Calculated properties

DFT-PBEsol gives ordered K2Se0.5Te0.5 (R-3m) an elastic constant C33 of 26.25 GPa and an elastic constant C44 of 8.26 GPa.
PBE+D4 predicts that ordered Cd0.6Hg0.4Te (R3m) has an elastic constant C33 of 61.73 GPa, an elastic constant C44 of 9.85 GPa and a Poisson's ratio (Hill average) of 0.371.
DFT-PBE predicts that Be5Zr (P6/mmm) has an elastic constant C33 of 269.3 GPa, an elastic constant C44 of 160.0 GPa, a Poisson's ratio (Hill average) of 0.154, a longitudinal speed of sound in a polycrystal of 8.768 km/s, a transverse speed of sound in a polycrystal of 5.609 km/s and an elastic Debye temperature of 840.9 K.
DFT-PBE predicts that Pb4S2SeTe (R3m) has an elastic constant C33 of 69.33 GPa, an elastic constant C44 of 40.00 GPa, a Poisson's ratio (Hill average) of 0.258, a longitudinal speed of sound in a polycrystal of 3.294 km/s, a transverse speed of sound in a polycrystal of 1.881 km/s and an elastic Debye temperature of 200.8 K.
DFT (LDA) predicts that NiCo2Ge2 (P3m1) has an elastic constant C33 of 400.6 GPa and an elastic constant C44 of 60.46 GPa.
DFT-PBE gives ordered In0.6Ga0.4P (I-4m2) an elastic constant C33 of 101.0 GPa and an elastic constant C44 of 47.68 GPa.
DFT-PBEsol gives La2Zn (I4/mcm) an elastic constant C33 of 62.08 GPa, an elastic constant C44 of 20.75 GPa, a highest zone-centre vibration of the computed cell of 215.8 cm⁻¹, a Poisson's ratio (Hill average) of 0.292, a longitudinal speed of sound in a polycrystal of 3.178 km/s and a transverse speed of sound in a polycrystal of 1.724 km/s.
DFT-r2SCAN gives Y2AlGaO6 (R3) an elastic constant C33 of 144.8 GPa, an elastic constant C44 of 99.39 GPa, a highest zone-centre vibration of the computed cell of 751.9 cm⁻¹, a Poisson's ratio (Hill average) of 0.256, a longitudinal speed of sound in a polycrystal of 6.797 km/s and a transverse speed of sound in a polycrystal of 3.895 km/s.